{"compound": "Au8Ag3Ga2", "space_group": "Cmmm", "system": "neutral Ga-on-Au antisite (9-fold site), 26-atom cell", "method": "r²SCAN", "mean outward displacement of first-shell atoms from the defect site [Å]": -0.021, "largest atomic shift in the host crystal [Å]": 0.093}
{"compound": "Fr₂Te₃", "space_group": "#36", "method": "HSE", "volume [A^3/atom]": 49.6}
{"compound": "ZrRuRhGa", "space_group": "F-43m", "system": "Hf substituting for Zr, 1 in 8", "method": "r²SCAN", "ΔE_sub [eV]": -0.17}
{"compound": "HfZr3Se4Te4", "space_group": "Cm", "system": "Sb substituting for Te (site 4 of 4), 6.25% Sb", "method": "rVV10", "electronic DOS in a window of about ±0.4 eV centered on the Fermi energy [states/eV per atom]": 0.282}